formula, case, functional, remark, "core-level Al 2p3/2 binding energy (from the Fermi level, calibrated to one measured line) [eV]"
pristine RuAl (110) facet, "surface Al atom (bonded to 6 Ru and 4 Al, and to I of the adsorbate; level with the adsorbate-free surface's top heavy atom) beside reacted SiH2I2 (split into SiH (on Ru), H (on Ru), I (on Ru) and I (on Al and Ru)), adsorption density 1.00 nm⁻²", PBEsol ΔSCF on r2SCAN+rVV10 geometries, "its lab check passed, but had no case like this; its calibration, in a metal, may not carry over; other products may be lower", 72.39